Calculated properties

r2SCAN+rVV10 predicts that an isolated Mo atom adsorbed at the B-type ledge of Cu(111) (triangular microfacet geometry) (remark: this method missed its lab check on metal adatoms; one such structure, met by chance) has an adsorption energy from the free atom, once it has entered or rearranged the surface of -3.507 eV.